| Crystal | System | Theory | Remark | IR band intensity per simulation cell (electric field along the surface normal) [km/mol] |
|---|---|---|---|---|
| hydroxylated (1-102) surface of α-Al₂O₃ at OH coverages of 4.1 nm⁻² (terminal) and 4.1 nm⁻² (bridging) | band of the antisymmetric deformation of CH3 bonded to Si (6 modes per cell) at the reacting site after the step O-H* + SiMe3(NMe2) → O-SiMe3* + HNMe2, 1.2 nm² supercell | rev-vdW-DF2 | not checked against measurements; the product may have lower forms | 6.0 |